First-principles data

HISS gives H_i in amorphous InGaZnO<sub>4</sub> generated with a cooling rate of 270 K/ps (mean over sites) (remark: a learned potential made the glass; not checked against measurements; some of its traps are shallow in r2SCAN, and may ionise in a larger cell) a transition level below conduction band (+1/-1) of -0.22 eV and a transition level below conduction band (+1/-1, after any downhill hop at each charge) of -0.20 eV.
r2SCAN molecular dynamics predicts that the recoil ejection of H from the surface of α-cristobalite SiO2(101) with 4.9 Si-H per nm² (kick along the outward normal to the H atom, which has 1 H-Si bond to the surface and is outermost, 1.63 nm² cell at 0 K) (remark: not checked against measurements; from the kinematics of one elastic head-on hit from behind, so not a sputtering threshold) has a minimum He ion energy to give the threshold recoil of 6.84 eV, a minimum Ne ion energy to give the threshold recoil of 24.3 eV, a minimum Ar ion energy to give the threshold recoil of 45.8 eV, a minimum Kr ion energy to give the threshold recoil of 93.7 eV, a minimum Xe ion energy to give the threshold recoil of 145 eV and a minimum electron energy to give the threshold recoil of 2.02 keV.